ordered SnS₁.₅Se₀.₂₅Te₀.₂₅ (space group P3m1, No. 156), substitutional Sb impurity at the Sn site (Sb_Sn) (site 4 of 4), 1 in 16 by r2SCAN+D3(BJ)-ATM -> density of states within about 0.4 eV of the Fermi level 0.144 states/eV per atom
Ti5NbAl6 (space group Immm) by r2SCAN meta-GGA -> density of states within about 0.4 eV of the Fermi level 0.720 states/eV per atom